First-principles data

The Nb–vacancy complex (Nb_Hf–Vac_O) in monoclinic HfO2 (charge -2, spin 1/2, on the O site with 4 Hf at a mean 2.20 Å, about C1 symmetry, nucleus: Nb with 6 O at 2.08 to 2.36 Å, part of the defect and with the most spin) was studied in HSE06 (remark: not checked against measurements), where its nuclear quadrupole coupling constant for niobium-93 equals -31.3 MHz and its electric field gradient asymmetry parameter equals 0.76.